Simulation summary

With r2SCAN, we obtain for a (01-12)-oriented surface of Ca3UO6 (tricalcium uranate) in R-3 a non-dissociative H2 adsorption energy with the r2SCAN functional of -0.19 eV.

Calculations on the (001) surface of Mg4VO5 in I4/m with r2SCAN yield a non-dissociative H2 adsorption energy with the r2SCAN functional of -0.35 eV.

Calculations on a (0001)-oriented surface of HoLiSe2 in R-3m with r2SCAN yield a non-dissociative H2 adsorption energy with the r2SCAN functional of -0.09 eV.

With r2SCAN, we obtain for the (001) surface of MnWN2 in Pbcm a non-dissociative H2 adsorption energy with the r2SCAN functional of -0.44 eV.

With r2SCAN, we obtain for a (103)-oriented surface of AuPd2H2 in I4/mmm a non-dissociative H2 adsorption energy with the r2SCAN functional of -0.15 eV.

With r2SCAN, we obtain for a (101)-oriented surface of MnZrSi2 in Immm a non-dissociative H2 adsorption energy with the r2SCAN functional of -0.25 eV.

With r2SCAN, we obtain for the (10-10) surface of BiZr4Te3 in P-6m2 a non-dissociative H2 adsorption energy with the r2SCAN functional of -0.26 eV.

With r2SCAN, we obtain for the (001) surface of MoGeAs in C2/m a non-dissociative H2 adsorption energy with the r2SCAN functional of -0.32 eV.

Calculations on the (010) surface of In5P3Te3 in Pc with r2SCAN yield a non-dissociative H2 adsorption energy with the r2SCAN functional of -0.07 eV.

With r2SCAN, we obtain for a (0001)-oriented surface of Rh2Cr2N in R-3m a non-dissociative H2 adsorption energy with the r2SCAN functional of -0.26 eV.

With r2SCAN, we obtain for a (10-10)-oriented surface of FeSc6Sb2 in P-62m a non-dissociative H2 adsorption energy with the r2SCAN functional of -0.20 eV.

With r2SCAN, we obtain for the (110) surface of Sc5SbTe4 in I4/m a non-dissociative H2 adsorption energy with the r2SCAN functional of -0.23 eV.

With r2SCAN, we obtain for a (010)-oriented surface of Zr2Sc6N in C2/c a non-dissociative H2 adsorption energy with the r2SCAN functional of -0.14 eV.

Calculations on a (10-10)-oriented surface of AlSc3N2 in P6_3/mmc with r2SCAN yield a non-dissociative H2 adsorption energy with the r2SCAN functional of -0.10 eV.

With r2SCAN, we obtain for the (20-1) surface of brezinaite (Cr3S4) in C2/m a non-dissociative H2 adsorption energy with the r2SCAN functional of -0.15 eV.

Calculations on a (20-1)-oriented surface of Ti8K2O17 in C2/m with r2SCAN yield a non-dissociative H2 adsorption energy with the r2SCAN functional of -0.10 eV.